DFT results

crystal  space group  functional  result
BaHfAs₂O₈  C2/m  HSE12+SOC  theoretical smallest direct gap 6.763 eV
Sr2PtAl2Ga  P-6m2  r2SCAN  density of states within about 0.2 eV of the Fermi level 0.628 states/eV per atom